crystal & case & method & remark & adsorption energy, defined as E(adsorbate/surface) − E(surface) − E(free adsorbate) [eV] & ΔE_ads relative to ½ O2(g) [eV] \\
\hline
atomic O adsorbed on α-cristobalite SiO2(101) with 4.9 Cl per nm² & adsorbate loading of 0.61 per nm² & ωB97M-V//r2SCAN+rVV10 & not checked against measurements; at best metastable, as a reacted form is lower in r2SCAN+rVV10; a bond of the surface opens & -0.77 & 1.91 \\